Relaxed structures from a DFT study of the reaction SiH3Cl* → SiH2Cl* + H* on Si-terminated IrSi(011) (axes b < a < c) precovered with 2.5 CH2CHCH2 per nm²

They can include metastable forms and reference structures, such as a clean host or a free molecule. Learned potentials proposed many of the starting structures, and made any amorphous part.

A slab (C12H20Ir48Si48), relaxed in rev-vdW-DF2 with the first 48 atoms held:
128
Lattice="13.176 0 0 -5.5698 11.9409 0 0 0 25" pbc="T T F"
Si 6.923 2.416 6
Si -0.296 2.818 6
Si 2.237 5.401 6
Si 8.194 5.803 6
Si -2.449 8.386 6
Si 3.507 8.788 6
Si 6.04 11.371 6
Si -1.179 11.774 6
Ir 0.398 0.6 6.788
Ir 4.62 2.107 6.788
Ir 8.888 3.585 6.788
Ir -0.066 5.092 6.788
Ir 4.201 6.571 6.788
Ir 8.423 8.078 6.788
Ir -0.485 9.556 6.788
Ir 3.737 11.063 6.788
Ir 6.696 0.194 7.05
Ir 10.963 1.672 7.05
Ir 2.009 3.179 7.05
Ir 6.277 4.657 7.05
Ir -2.677 6.164 7.05
Ir 1.59 7.643 7.05
Ir 5.812 9.15 7.05
Ir -3.096 10.628 7.05
Si 2.703 0.961 7.837
Si 8.66 1.364 7.837
Si 11.193 3.947 7.837
Si 3.973 4.349 7.837
Si 6.506 6.932 7.837
Si -0.713 7.334 7.837
Si 1.82 9.917 7.837
Si 7.777 10.319 7.837
Si 12.434 0.724 8.916
Si 5.215 1.126 8.916
Si 7.747 3.709 8.916
Si 0.528 4.111 8.916
Si 3.061 6.694 8.916
Si 9.018 7.096 8.916
Si -1.625 9.68 8.916
Si 4.331 10.082 8.916
Ir 10.131 0.415 9.704
Ir 1.222 1.894 9.704
Ir 5.444 3.401 9.704
Ir 9.712 4.879 9.704
Ir 0.758 6.386 9.704
Ir 5.025 7.864 9.704
Ir -3.929 9.371 9.704
Ir 0.339 10.849 9.704
Ir 7.516 1.495 9.924
Ir -1.348 2.989 9.947
Ir 2.821 4.478 9.928
Ir 7.113 5.939 9.88
Ir -1.864 7.475 9.87
Ir 2.43 8.928 9.886
Ir 6.626 10.447 9.921
Ir -2.254 11.913 9.883
Si 3.487 2.271 10.702
Si 9.525 2.632 10.682
Si -1.187 5.277 10.684
Si 4.84 5.616 10.682
Si 7.296 8.234 10.697
Si 0.139 8.604 10.688
Si 2.608 11.219 10.698
Si -4.527 11.582 10.671
Si 0.112 1.974 11.906
Si 6.044 2.411 11.88
Si 8.563 4.991 11.898
Si 1.326 5.37 11.925
Si 3.901 7.969 11.908
Si -3.337 8.374 11.891
Si -0.777 10.954 11.904
Si 5.156 11.348 11.882
Ir -2.58 6.151 12.416
Ir 10.915 1.716 12.471
Ir 6.241 4.73 12.494
Ir 1.547 7.702 12.475
Ir -3.127 10.687 12.484
Ir 6.779 0.204 12.567
Ir 4.122 1.208 12.648
Ir 2.098 3.171 12.617
Ir 3.615 5.722 12.648
Ir 5.887 9.153 12.569
Ir 7.432 11.681 12.639
Ir 8.315 2.748 12.664
Ir -0.627 4.112 12.708
Ir 7.917 7.182 12.661
Ir -1.07 8.719 12.678
Ir 3.225 10.167 12.664
Si 9.067 0.516 13.549
Si 4.401 3.507 13.53
Si 10.246 3.92 13.535
Si -0.408 6.535 13.504
Si 8.189 9.467 13.549
Si 1.832 0.855 13.551
Si 5.622 6.852 13.555
Si 0.937 9.843 13.552
C 6.833 0.157 14.815
C 5.942 9.111 14.813
C 2.259 3.055 14.859
C -0.828 4.449 14.94
H 6.129 0.959 15.075
H 5.236 9.909 15.076
H -0.176 3.617 15.224
H 1.605 3.876 15.164
C 5.441 7.726 15.234
C 0.759 10.714 15.233
C 8.262 0.493 15.273
C 1.728 1.677 15.261
C 3.706 3.358 15.283
C 10.895 4.174 15.306
C -0.283 5.823 15.264
C 7.372 9.451 15.266
H 4.368 7.748 15.489
H -0.315 10.734 15.481
H 0.667 1.713 15.562
H 0.78 5.801 15.552
H 8.317 1.488 15.744
H 7.427 10.451 15.729
H 3.781 4.306 15.839
H 10.408 5.008 15.833
H 4.158 2.553 15.883
H 10.793 3.247 15.892
H -0.856 6.371 16.028
H 7.791 8.711 15.965
H 3.108 11.686 15.968
H 2.302 1.194 16.067
H 5.999 7.284 16.074
H 1.312 10.272 16.077
